Simulation summary

PET-OMat-S (machine-learned potential) gives ScTi2InN [P4/mmm, No. 123] a V/N of 15.8 Å3/atom.
DFT-r2SCAN predicts that W2Mo2Ni [P1] (-1.5% biaxial strain in the (001) plane) has a V/N of 14.8 Å3/atom.